DFT results

Crystal, Symmetry, Case, Functional, Remark, Result
GdScO2, R-3m, at 8 GPa, DFT-HSE06, -, magnetic moment per atom 1.75 μB per atom
sodium actinium yttrium selenide (Na₂AcYSe₄), "P2/m, #10", -, DFT-PBEsol, without LO-TO splitting, highest Γ-point phonon frequency 193 1/cm
MgNi2AuN, P4/mmm, -, DFT-PBEsol, -, bulk modulus K 171 GPa
barium rhenium hydride (Ba₂ReH₇), "Cm, #8", +0.8% biaxial strain in the (001) plane, DFT-PBEsol, without LO-TO splitting, highest Γ-point phonon frequency 1992 1/cm